Task: estimate the ωB97M-V/SMD//B3LYP-D4 with no outer waters result for [Fe(C10H12N2O8)(H2O)]⁻(aq) (pentagonal bipyramidal, sextet, ligand bound by 2 amine N and 4 carboxyl O; ligand, in any protonation state: ethylenediaminetetraacetate) (remark: a ligand is largely a radical, so the oxidation state is only formal).
Answer: net atomic charge of iron from intrinsic atomic orbitals 1.84 e, intrinsic atomic orbital charge on the ethylenediaminetetraacetate ligand -2.92 e, net IAO charge on the coordinated water molecule 0.08 e, charge of the most positive hydrogen atom in the intrinsic atomic orbital basis 0.428 e and Fe spin population 4.27

Task: estimate the ωB97M-V/SMD//B3LYP-D4 with no outer waters result for aqueous [Fe(C2H2N3)(H2O)5]⁺ (octahedral, quintet, ligand bound by 1 ring N; ligand, in any protonation state: 1,2,4-triazole).
Answer: net atomic charge of iron from intrinsic atomic orbitals 1.42 e, intrinsic atomic orbital charge on the 1,2,4-triazole ligand -0.76 e, mean IAO charge of the aqua ligands 0.07 e, charge of the most positive hydrogen atom in the intrinsic atomic orbital basis 0.434 e and Fe spin population 3.79

Q: What does ωB97M-V/SMD//B3LYP-D4 with no outer waters give for [FeCl3(OH)]⁻(aq) (tetrahedral, sextet)?
A: The net atomic charge of iron from intrinsic atomic orbitals is 1.63 e, the mean q_IAO per Cl ligand is -0.67 e, the IAO fragment charge of the hydroxido ligand is -0.61 e, the charge of the most positive hydrogen atom in the intrinsic atomic orbital basis is 0.403 e and the Fe spin population is 4.12.

Q: What does ωB97M-V/SMD//B3LYP-D4 with no outer waters give for the [Fe(C2H6NO)(H2O)4]²⁺ complex in water (octahedral, sextet, ligand bound by 1 alcohol O and 1 amine N; ligand, in any protonation state: ethanolamine)?
A: The net atomic charge of iron from intrinsic atomic orbitals is 1.85 e, the intrinsic atomic orbital charge on the ethanolamine ligand is -0.32 e, the mean IAO charge of the aqua ligands is 0.12 e, the charge of the most positive hydrogen atom in the intrinsic atomic orbital basis is 0.447 e and the Fe spin population is 4.25.

Task: estimate the ωB97M-V/SMD//B3LYP-D4 with no outer waters result for the [Fe(C3H4N2)(H2O)5]²⁺ complex in water (octahedral, quintet, ligand bound by 1 ring N, protonated at ring N; ligand, in any protonation state: pyrazole).
Answer: net atomic charge of iron from intrinsic atomic orbitals 1.43 e, intrinsic atomic orbital charge on the pyrazole ligand 0.12 e, mean IAO charge of the aqua ligands 0.09 e, charge of the most positive hydrogen atom in the intrinsic atomic orbital basis 0.437 e and Fe spin population 3.79

Q: What does ωB97M-V/SMD//B3LYP-D4 with no outer waters give for [Fe(C2H4NO2)2(H2O)2]+ (solvent: water) (octahedral, sextet, ligand bound by 2 amine N and 2 carboxyl O; ligand, in any protonation state: glycinate)?
A: The net atomic charge of iron from intrinsic atomic orbitals is 1.90 e, the mean intrinsic atomic orbital charge per glycinate ligand is -0.57 e, the mean IAO charge of the aqua ligands is 0.12 e, the charge of the most positive hydrogen atom in the intrinsic atomic orbital basis is 0.448 e and the Fe spin population is 4.31.

Q: What does ωB97M-V/SMD//B3LYP-D4 with no outer waters give for the [Fe(CH2O2)(OH)(H2O)4]²⁺ complex in water (octahedral, sextet, ligand bound by 1 carboxyl O, protonated at carboxyl O; ligand, in any protonation state: formate)?
A: The net atomic charge of iron from intrinsic atomic orbitals is 1.94 e, the intrinsic atomic orbital charge on the formate ligand is 0.02 e, the mean IAO charge of the aqua ligands is 0.13 e, the IAO fragment charge of the hydroxido ligand is -0.49 e, the charge of the most positive hydrogen atom in the intrinsic atomic orbital basis is 0.451 e and the Fe spin population is 4.34.

Q: What does ωB97M-V/SMD//B3LYP-D4 with no outer waters give for the [Fe(NH2O)(H2O)5]²⁺ complex in water (octahedral, sextet, ligand bound by 1 O on N; ligand, in any protonation state: hydroxylamine) (remark: a ligand is largely a radical, so the oxidation state is only formal)?
A: The net atomic charge of iron from intrinsic atomic orbitals is 1.45 e, the intrinsic atomic orbital (IAO) charge of the NH2O ligand is 0.07 e, the mean IAO charge of the aqua ligands is 0.10 e, the charge of the most positive hydrogen atom in the intrinsic atomic orbital basis is 0.440 e and the Fe spin population is 3.80.

Q: What does ωB97M-V/SMD//B3LYP-D4 with no outer waters give for [Fe(C6H5O7)(H2O)3]⁻(aq) (octahedral, quintet, ligand bound by 1 alcohol OH and 2 carboxyl O, protonated at coordinated alcohol O; ligand, in any protonation state: citrate)?
A: The net atomic charge of iron from intrinsic atomic orbitals is 1.41 e, the intrinsic atomic orbital charge on the citrate ligand is -2.66 e, the mean IAO charge of the aqua ligands is 0.08 e, the charge of the most positive hydrogen atom in the intrinsic atomic orbital basis is 0.433 e and the Fe spin population is 3.77.

Q: What does ωB97M-V/SMD//B3LYP-D4 with no outer waters give for the [Fe(C3H4N2)(OH)(H2O)4]²⁺ complex in water (octahedral, sextet, ligand bound by 1 ring N, protonated at ring N; ligand, in any protonation state: imidazole)?
A: The net atomic charge of iron from intrinsic atomic orbitals is 1.89 e, the intrinsic atomic orbital charge on the imidazole ligand is 0.20 e, the mean IAO charge of the aqua ligands is 0.12 e, the IAO fragment charge of the hydroxido ligand is -0.55 e, the charge of the most positive hydrogen atom in the intrinsic atomic orbital basis is 0.447 e and the Fe spin population is 4.30.